Q: What does r²SCAN give for Al substituting for Cd (site 2 of 6) in CdO (P3m1) (1 in 24)?
A: The unit-cell parameter a is 3.592 Å, the lattice parameter c is 17.17 Å, the doped-site bond distance d_avg, averaged over the 4 nearest neighbours is 1.808 Å and the atomic volume change ΔΩ/Ω0 is -1.877 %.